{"compound": "Nb₂O₅(110) with a Re(0001) overlayer", "method": "r²SCAN+rVV10", "remark": "this method failed a lab check: a work of adhesion's change between two substrates", "work of separation [J/m²]": 1.59, "work of adhesion (at most twice the metal's surface energy) [J/m²]": 1.59, "contact angle [degrees]": 120}
{"compound": "TaCr₂ on a 4H-SiC(0001̄) substrate", "method": "r2SCAN meta-GGA", "interface energy [J/m²]": 2.05}
{"compound": "InSe(0001) (P6₃/mmc)/MgWO₄(010) stack", "method": "r²SCAN+rVV10 with HSE06 band edges", "valence offset (film less substrate) [eV]": 2.29, "conduction offset (film less substrate) [eV]": -1.40}
{"compound": "LiZn(111)/WO₃(001)", "method": "r²SCAN+rVV10", "shortest distance across [Å]": 1.87, "interface dipole [eV]": -3.10}
{"compound": "polar orthorhombic hafnia-structured ZrO₂(210) with a Pt(111) overlayer", "method": "r²SCAN+rVV10", "remark": "this method failed a lab check: a work of adhesion's change between two substrates", "work of separation [J/m²]": 1.51, "work of adhesion (at most twice the metal's surface energy) [J/m²]": 1.51, "contact angle [degrees]": 106}
{"compound": "CuAlTe₂(103)/AgInSe₂(103) stack, fit 2", "method": "r²SCAN+rVV10 with HSE06 band edges", "remark": "not checked against measurements", "valence offset (film less substrate) [eV]": 0.46, "conduction offset (film less substrate) [eV]": 1.69}
{"compound": "bilayer with phosphorene on top of MgPSe₃", "method": "r²SCAN+rVV10 with HSE06 band edges", "remark": "this method failed a lab check: barrier for holes", "hole barrier from the lower sheet into the upper [eV]": -1.211}
{"compound": "WC(112̄0)/Ba₂TiSi₂O₈(100)", "method": "r²SCAN+rVV10", "remark": "this method failed a lab check: work of separation", "work of separation [J/m²]": 1.47}